{"formula": "NaNbO2", "sg": "P6_3/mmc, #194", "xc": "r2SCAN meta-GGA", "K_0 [GPa]": 163}